Crystal, Space group, Case, Method, Result
LaY3Sc4O12, "Pm, No. 6", -, r2SCAN+rVV10, theoretical widest DOS gap near the Fermi level EF 4.846 eV; theoretical ε(lowest unoccupied) − ε(highest occupied) 4.846 eV
Pt8Al, -, "(100)-cut slab, slab thickness ca. 8 Å, Miller indices {110} in the underlying cubic lattice, Cu substitution at the outermost Pt positions", r²SCAN, density of states within about 0.2 eV of the Fermi energy 0.542 states/eV per atom